Computed values

## Ga2AlP3 (I-4m2), at 1.5 GPa
r2SCAN results
lattice parameter along the a axis: 3.839 Å
unit cell dimension c: 16.27 Å
density ρ: 3.593 g/cm³
average nearest-neighbour interatomic distance: 2.349 Å
minimum first-shell coordination distance d_min of Al: 2.350 Å
maximum first-shell bond length around aluminum: 2.350 Å

## Cd3Mg3S5Te (P3m1)
r2SCAN results
lattice parameter along the a axis: 4.162 Å
unit cell dimension c: 20.37 Å
density ρ: 3.792 g/cm³
average nearest-neighbour interatomic distance: 2.510 Å

## Cd6Be2Se5Te3 (P3m1)
PBEsol+U results
remark: doubtful: the gap is so narrow that the bands may be crossed or inverted
calculated E_gap: 0.0 eV

## YAgP (P-6m2)
HSE06 results
cell volume per atom: 20 Å³/atom